Calculated properties

DFT-HSE06 run on ZnSr₂O₂I₂, S_O in a sheet, 1 in 8 finished: conduction band minimum below the vacuum level = 3.17 eV
WC run on silica (SiO₂), (10-11) film, about 14 Å thick finished: conduction band minimum below the vacuum level = 4.44 eV
DFT (LDA) run on Pt₃Ti₂Se₁₀ (space group C2/m), sheet, 1 layer finished: conduction band minimum below the vacuum level = 5.28 eV
DFT-r2SCAN run on PbCsCl₂Br (space group P4/mbm), (101) facet, 9.4 Å film finished: conduction band minimum below the vacuum level = 2.54 eV
PBEsol+D3 run on 4H-lead iodide (space group P6₃mc), sheet, 2 layers finished: conduction band minimum below the vacuum level = 3.70 eV
rev-vdW-DF2 run on ordered In₀.₂Al₀.₈Sb (space group I4̄m2), (100) facet, 8.8 Å film finished: conduction band minimum below the vacuum level = 4.20 eV
r2SCAN+D3(BJ) run on ordered In₀.₈Ga₀.₂P (space group I4̄m2), (100) facet, 4.1 Å film finished: conduction band minimum below the vacuum level = 3.78 eV
PBEsol+D3 run on ordered CaS₀.₈Se₀.₂ (space group C2/m), (010) facet, 4.0 Å film finished: conduction band minimum below the vacuum level = 1.51 eV
rVV10 run on AlB₂N₃ (space group P6₃/mcm), sheet, 5 layers finished: conduction band minimum below the vacuum level = 2.34 eV
DFT (LDA) run on Pt₃TeSe₅ (space group R3), sheet, 1 layer (remark: doubtful) finished: conduction band minimum below the vacuum level = 4.41 eV
DFT (LDA) run on CoLiNa₂H₆ (space group P3̄m1), (112̄0) facet, 10.0 Å film finished: conduction band minimum below the vacuum level = 2.99 eV
DFT-HSE06 run on Ag₂SrSeTe (space group P3m1), (112̄0) facet, 4.5 Å film finished: conduction band minimum below the vacuum level = 2.80 eV
HISS+SOC run on WReS4, sheet finished: conduction band minimum below the vacuum level = 5.64 eV
r2SCAN+D4 run on AuCa₂O₂Br (space group R3̄m), (112̄0) facet, 3.8 Å film finished: conduction band minimum below the vacuum level = 1.54 eV
DFT-HSE06 run on CaSr₂I₆, neutral V_I (next to 3 Sr) in a sheet, 45-atom cell (remark: doubtful) finished: conduction band minimum below the vacuum level = 2.74 eV
DFT-HSE06 run on Fe2P2O7 (space group C2/m), (010) surface, 8.0 Å film (remark: doubtful: the cells may differ in a second way, such as a distortion that only some of them made, so their differences needn't come from the stated change) finished: conduction band minimum below the vacuum level = 2.18 eV